Computed values

TiSiN2O (Cc), v_N⁰ defect (next to 2 Si and 1 Ti), supercell of 30 atoms | r²SCAN | net magnetic moment of the simulation cell (spin only) 1 Bohr magnetons | maximum atom-resolved spin moment 0.292 Bohr magnetons
K2Se (I4/mmm), v_K⁰ defect, +1.5% biaxial strain in the (001) plane, 24-atom supercell | mBJ | net magnetic moment of the simulation cell (spin only) 1 Bohr magnetons | maximum atom-resolved spin moment 0.161 Bohr magnetons
Ge3N4 (P31c), C substituting for N (site 3 of 4), 1 in 16 | r2SCAN+D3(BJ) | net magnetic moment of the simulation cell (spin only) 1 Bohr magnetons | maximum atom-resolved spin moment 0.469 Bohr magnetons
TiSiC2 (P3m1), Ta_Ti defect (site 1 of 3), 1 of 9 replaced | GGA-PBEsol | net magnetic moment of the simulation cell (spin only) 1 Bohr magnetons | maximum atom-resolved spin moment 0.114 Bohr magnetons
Ga2S2Te (I41md), Ge substituting for Ga, 1 in 12 | r2SCAN+rVV10 | net magnetic moment of the simulation cell (spin only) 1 Bohr magnetons | maximum atom-resolved spin moment 0.185 Bohr magnetons
Zn3InAlO6 (R3m), Tl_Zn defect (site 1 of 3), 1 of 12 replaced | GGA-PBE (remark: doubtful) | net magnetic moment of the simulation cell (spin only) 0.125 Bohr magnetons | maximum atom-resolved spin moment 0.026 Bohr magnetons
Pb3ZrTi2O9 (Pmm2), Cl_O defect (site 3 of 6), 1 of 18 replaced | r²SCAN (remark: doubtful) | net magnetic moment of the simulation cell (spin only) 1 Bohr magnetons | maximum atom-resolved spin moment 0.255 Bohr magnetons
MgBe4SSe4 (Imm2), P substituting for S, 1 in 5 | r2SCAN+D3(BJ) | net magnetic moment of the simulation cell (spin only) 1 Bohr magnetons | maximum atom-resolved spin moment 0.307 Bohr magnetons